| compound | space group | case | functional | electron work function [eV] |
|---|---|---|---|---|
| YNi2Zn4 | P42/mnm | (001) surface, 8.0 Å film | DFT (r2SCAN) | 4.24 |